Simulation summary

r2SCAN+rVV10 gives CaCd2P2 in P-3m1, No. 164 a bulk modulus of 65 GPa.
r2SCAN gives Ca3CePt4 in I4/mmm a bulk modulus of 81 GPa.